Computed values

r²SCAN predicts that tetragonal Mn<sub>3</sub>Ge [I4/mmm] has an atomic volume of 12.8 A^3/atom.

r²SCAN predicts that SrSn2 [R-3m] has an atomic volume of 34.0 A^3/atom.